Simulation summary

DFT-r2SCAN predicts that Zr3MoN6 [P42/nnm, tetragonal] has a density of 5.48 g/cm³, an energy above competing phases of 238 meV/atom, a cohesive energy of 6.30 eV/atom and a states at Fermi level of 0.02 per eV per atom.